Simulation summary

Ti$_3$TaIr$_2$ in P4/mmm; r2SCAN; intraband plasma frequency 4.20 eV; root-mean-square Fermi velocity 3.97 ×10⁵ m/s; ρ$_{0λ}$ product 12.0 ×10⁻¹⁶ Ω m²; minimum plasma frequency 2.13 eV; maximum plasma frequency 4.91 eV; ρ$_{0λ}$ along the best axis 8.97 ×10⁻¹⁶ Ω m²
Y$_2$MgAl$_3$ in P6$_3$/mmc; r2SCAN; intraband plasma frequency 3.46 eV; root-mean-square Fermi velocity 3.77 ×10⁵ m/s; ρ$_{0λ}$ product 17.1 ×10⁻¹⁶ Ω m²; minimum plasma frequency 3.17 eV; maximum plasma frequency 3.59 eV; ρ$_{0λ}$ along the best axis 16.6 ×10⁻¹⁶ Ω m²
Mo2As3P in Cm; r2SCAN; intraband plasma frequency 2.59 eV; root-mean-square Fermi velocity 4.05 ×10⁵ m/s; ρ$_{0λ}$ product 31.2 ×10⁻¹⁶ Ω m²; minimum plasma frequency 1.79 eV; maximum plasma frequency 3.59 eV; ρ$_{0λ}$ along the best axis 17.4 ×10⁻¹⁶ Ω m²
La6PdAu2C in P21/c; r2SCAN; intraband plasma frequency 1.68 eV; root-mean-square Fermi velocity 1.82 ×10⁵ m/s; ρ$_{0λ}$ product 34.2 ×10⁻¹⁶ Ω m²; minimum plasma frequency 1.59 eV; maximum plasma frequency 1.82 eV; ρ$_{0λ}$ along the best axis 29.3 ×10⁻¹⁶ Ω m²